First-principles data

| crystal | case | theory | result |
|---|---|---|---|
| intermediate in the aqueous oxidation of the Si-Si bond of SiH(SiH3)2-SiH3 (a cluster model of silicon) by H2O2 with NH3 | 3 further explicit waters, etchant at 1 mol/L, its parts already together, multistep oxidation; at this point: with the bond whole | ωB97M-V/SMD//B3LYP-D4 | Si-Si Wiberg bond order (bond to the leaving group) 0.92; intrinsic atomic orbital charge on the central Si -0.04 e; intrinsic atomic orbital charge on the leaving Si 0.53 e |
| second intermediate in the aqueous cleavage of the Si-Si bond of Si(SiH3)F2-SiH3 (a cluster model of silicon) by water (helped by ethylenediamine) | 3 further explicit waters, etchant at 1 mol/L, associative path; at this point: adduct | ωB97M-V/SMD//B3LYP-D4 | Si-Si Wiberg bond order (bond to the leaving group) 0.90; intrinsic atomic orbital charge on the central Si 1.17 e; intrinsic atomic orbital charge on the leaving Si 0.29 e; Si-O Wiberg bond order (new bond) 0.84 |
| the first transition state in the aqueous cleavage of the Si-Si bond of SiH(SiH3)2-SiH3 (a cluster model of silicon) by OH⁻ | 3 further explicit waters, etchant at 1 mol/L, associative path; at this point: Si-O forms | ωB97M-V/SMD//B3LYP-D4 | Si-Si Wiberg bond order (bond to the leaving group) 0.98; intrinsic atomic orbital charge on the central Si 0.15 e; intrinsic atomic orbital charge on the leaving Si 0.39 e; Si-O Wiberg bond order (forming bond) 0.21 |
| SiH(OSiH₃)₂–SiH₃ in an aqueous environment | bond at the dash intact, prior to any attack | ωB97M-V/SMD//B3LYP-D4 | Si-Si Wiberg bond order (bond to the leaving group) 0.93; intrinsic atomic orbital charge on the central Si 1.24 e; intrinsic atomic orbital charge on the leaving Si 0.31 e; HOMO energy -9.711 eV; LUMO energy (may be a diffuse state) 0.897 eV |
| the first intermediate in the aqueous cleavage of the Si-Si bond of SiH(OH)2-SiH3 (a cluster model of silicon) by OH⁻ | 3 further explicit waters, etchant at 1 mol/L, associative path; at this point: adduct | ωB97M-V/SMD//B3LYP-D4 | Si-Si Wiberg bond order (bond to the leaving group) 0.87; intrinsic atomic orbital charge on the central Si 1.27 e; intrinsic atomic orbital charge on the leaving Si 0.24 e |
| the first transition state in the aqueous oxidation of the Si-Si bond of Si(SiH3)2(OH)-SiH3 (a cluster model of silicon) by HO2⁻ | 3 further explicit waters, etchant at 1 mol/L, multistep oxidation; at this point: Si-O forms | ωB97M-V/SMD//B3LYP-D4 | Si-Si Wiberg bond order (bond to the leaving group) 0.89; intrinsic atomic orbital charge on the central Si 0.60 e; intrinsic atomic orbital charge on the leaving Si 0.28 e; Si-O Wiberg bond order (forming bond) 0.19 |
| first transition state in the aqueous cleavage of the Si-Si bond of Si(SiH3)3-SiH3 (a cluster model of silicon) by F⁻ | 3 further explicit waters, etchant at 1 mol/L, direct path with no adduct; at this point: Si-F forms and Si-Si breaks | ωB97M-V/SMD//B3LYP-D4 | Si-Si Wiberg bond order (bond to the leaving group) 0.21; intrinsic atomic orbital charge on the central Si 0.51 e; intrinsic atomic orbital charge on the leaving Si -0.21 e; Si-F Wiberg bond order (forming bond) 0.55 |
| intermediate in the aqueous oxidation of the Si-Si bond of Si(SiH3)(OH)2-SiH3 (a cluster model of silicon) by H2O2 with NH3 | 3 further explicit waters, etchant at 1 mol/L, its parts already together, multistep oxidation; at this point: adduct | ωB97M-V/SMD//B3LYP-D4 | Si-Si Wiberg bond order (bond to the leaving group) 0.87; intrinsic atomic orbital charge on the central Si 1.10 e; intrinsic atomic orbital charge on the leaving Si 0.29 e |
| second transition state in the aqueous oxidation of the Si-Si bond of Si(SiH3)(SnH3)(OH)-SiH3 (a cluster model of SiGeSn) by HO2⁻ | 3 further explicit waters, etchant at 1 mol/L, multistep oxidation; at this point: Si-O forms, Si-Si breaks, O-O breaks and 3 H transfers | ωB97M-V/SMD//B3LYP-D4 | Si-Si Wiberg bond order (bond to the leaving group) 0.70; intrinsic atomic orbital charge on the central Si 0.43 e; intrinsic atomic orbital charge on the leaving Si 0.64 e; Si-O Wiberg bond order (forming bond) 0.16 |
| the first transition state in the aqueous cleavage of the Si-Si bond of SiH2(OH)-SiH2CH3 (a cluster model of carbon-doped silicon) by OH⁻ | 3 further explicit waters, etchant at 1 mol/L, associative path; at this point: Si-O forms | ωB97M-V/SMD//B3LYP-D4 | Si-Si Wiberg bond order (bond to the leaving group) 0.94; intrinsic atomic orbital charge on the central Si 0.85 e; intrinsic atomic orbital charge on the leaving Si 0.58 e; Si-O Wiberg bond order (forming bond) 0.12 |
| intermediate in the aqueous oxidation of the Si-Si bond of Si(SiH3)(OH)2-SiH3 (a cluster model of silicon) by H2O2 with HF | 3 further explicit waters, etchant at 1 mol/L, its parts already together, multistep oxidation; at this point: adduct | ωB97M-V/SMD//B3LYP-D4 | Si-Si Wiberg bond order (bond to the leaving group) 0.88; intrinsic atomic orbital charge on the central Si 1.11 e; intrinsic atomic orbital charge on the leaving Si 0.29 e |
| first intermediate in the aqueous cleavage of the Si-Si bond of Si(SiH3)(OH)2-SiH3 (a cluster model of silicon) by NH2O⁻ | 3 further explicit waters, etchant at 1 mol/L, associative path; at this point: adduct | ωB97M-V/SMD//B3LYP-D4 | Si-Si Wiberg bond order (bond to the leaving group) 0.89; intrinsic atomic orbital charge on the central Si 1.11 e; intrinsic atomic orbital charge on the leaving Si 0.29 e |
| second intermediate in the aqueous oxidation of the Si-Si bond of Si(OH)3-SiH3 (a cluster model of silicon) by H2O2 | 2 further explicit waters, etchant at 1 mol/L, multistep oxidation; at this point: adduct | ωB97M-V/SMD//B3LYP-D4 | Si-Si Wiberg bond order (bond to the leaving group) 0.88; intrinsic atomic orbital charge on the central Si 1.50 e; intrinsic atomic orbital charge on the leaving Si 0.31 e |
| the first transition state in the aqueous cleavage of the Si-Si bond of Si(OH)3-SiH3 (a cluster model of silicon) by F⁻ | 2 further explicit waters, etchant at 1 mol/L, associative path; at this point: Si-F forms | ωB97M-V/SMD//B3LYP-D4 | Si-Si Wiberg bond order (bond to the leaving group) 0.89; intrinsic atomic orbital charge on the central Si 1.54 e; intrinsic atomic orbital charge on the leaving Si 0.30 e; Si-F Wiberg bond order (forming bond) 0.17 |
| the first transition state in the aqueous cleavage of the Si-Si bond of Si(OH)2-Si on an edge of a ten-atom cage cut from silicon and capped with H, as on a (100) face (a cluster model of silicon) by water | 3 further explicit waters, in pure water, direct path with no adduct; at this point: Si-O forms, Si-Si breaks and H transfer | ωB97M-V/SMD//B3LYP-D4 | Si-Si Wiberg bond order (bond to the leaving group) 0.19; intrinsic atomic orbital charge on the central Si 1.49 e; intrinsic atomic orbital charge on the leaving Si -0.41 e; Si-O Wiberg bond order (forming bond) 0.58 |
| first transition state in the aqueous cleavage of the Si-Si bond of SiH2(OH)-SiH2CH3 (a cluster model of carbon-doped silicon) by HF2⁻ | 3 further explicit waters, etchant at 1 mol/L, associative path; at this point: Si-F forms | ωB97M-V/SMD//B3LYP-D4 | Si-Si Wiberg bond order (bond to the leaving group) 0.96; intrinsic atomic orbital charge on the central Si 0.85 e; intrinsic atomic orbital charge on the leaving Si 0.60 e; Si-F Wiberg bond order (forming bond) 0.11 |
| the second transition state in the aqueous cleavage of the Si-Si bond of Si(AsH2)(SiH3)(OH)-SiH3 (a cluster model of silicon with arsenic) by F⁻ | 3 further explicit waters, etchant at 1 mol/L, associative path; at this point: Si-Si breaks and H transfer | ωB97M-V/SMD//B3LYP-D4 | Si-Si Wiberg bond order (bond to the leaving group) 0.12; intrinsic atomic orbital charge on the central Si 1.16 e; intrinsic atomic orbital charge on the leaving Si -0.27 e |
| second transition state in the aqueous cleavage of the Si-Si bond of SiH2(OH)-Si(SiH3)3 (a cluster model of silicon) by HF2⁻ | 3 further explicit waters, etchant at 1 mol/L, associative path; at this point: Si-Si breaks | ωB97M-V/SMD//B3LYP-D4 | Si-Si Wiberg bond order (bond to the leaving group) 0.33; intrinsic atomic orbital charge on the central Si 1.32 e; intrinsic atomic orbital charge on the leaving Si -0.46 e |
| the second transition state in the aqueous oxidation of the Si-Si bond of SiH2(OH)-Si(SiH3)3 (a cluster model of silicon) by H2O2 | 3 further explicit waters, etchant at 1 mol/L, multistep oxidation; at this point: 2 H transfers | ωB97M-V/SMD//B3LYP-D4 | Si-Si Wiberg bond order (bond to the leaving group) 0.85; intrinsic atomic orbital charge on the central Si 0.92 e; intrinsic atomic orbital charge on the leaving Si -0.25 e |
| the first intermediate in the aqueous cleavage of the Si-Si bond of Si(OH)-Si at a corner of a ten-atom cage cut from silicon and capped with H, as on a (111) face (a cluster model of silicon) by water | 3 further explicit waters, in pure water, associative path; at this point: adduct | ωB97M-V/SMD//B3LYP-D4 | Si-Si Wiberg bond order (bond to the leaving group) 0.46; intrinsic atomic orbital charge on the central Si 0.90 e; intrinsic atomic orbital charge on the leaving Si -0.17 e |
| transition state in the aqueous oxidation of the Si-Si bond of SiH(SiH3)2-SiH3 (a cluster model of silicon) by ClO⁻ | 3 further explicit waters, etchant at 1 mol/L, one-step oxidation; at this point: 2 Si-O bonds form, Si-Si breaks and O-Cl breaks | ωB97M-V/SMD//B3LYP-D4 | Si-Si Wiberg bond order (bond to the leaving group) 0.78; intrinsic atomic orbital charge on the central Si -0.03 e; intrinsic atomic orbital charge on the leaving Si 0.60 e; Si-O Wiberg bond order (forming bond) 0.11 |
| intermediate in the aqueous oxidation of the Si-Si bond of Si(SiH3)2(OH)-SiH3 (a cluster model of silicon) by H2O2 | 3 further explicit waters, etchant at 1 mol/L, multistep oxidation; at this point: adduct | ωB97M-V/SMD//B3LYP-D4 | Si-Si Wiberg bond order (bond to the leaving group) 0.79; intrinsic atomic orbital charge on the central Si 0.68 e; intrinsic atomic orbital charge on the leaving Si 0.18 e |
| intermediate in the aqueous oxidation of the Si-Si bond of SiF-Si across the dimer of a nine-atom cage cut from Si(100) and capped with H (a cluster model of silicon) by peracetic acid | 3 further explicit waters, etchant at 1 mol/L, multistep oxidation; at this point: adduct | ωB97M-V/SMD//B3LYP-D4 | Si-Si Wiberg bond order (bond to the leaving group) 0.92; intrinsic atomic orbital charge on the central Si 0.72 e; intrinsic atomic orbital charge on the leaving Si -0.01 e; Si-O Wiberg bond order (new bond) 0.33 |
| second transition state in the aqueous cleavage of the Si-Si bond of SiH(OH)-Si on an edge of a ten-atom cage cut from silicon and capped with H, as on a (100) face (a cluster model of silicon) by HF | 3 further explicit waters, etchant at 1 mol/L, associative path; at this point: Si-Si breaks | ωB97M-V/SMD//B3LYP-D4 | Si-Si Wiberg bond order (bond to the leaving group) 0.10; intrinsic atomic orbital charge on the central Si 1.28 e; intrinsic atomic orbital charge on the leaving Si -0.42 e |